Computed values

compound & space group & system & method & remark & defect formation enthalpy ΔHf [eV] \\
\hline
LaSbTe & P4/nmm & neutral missing tellurium atom, 24-atom cell, μi = μi(pure element) & PBEsol & - & 2.63 \\
cuprous chromite & C2/m & neutral missing copper atom, 32-atom cell, μi = μi(pure element) & vdW-DF-cx & doubtful: it includes the strain energy of another functional's geometry & 0.74 \\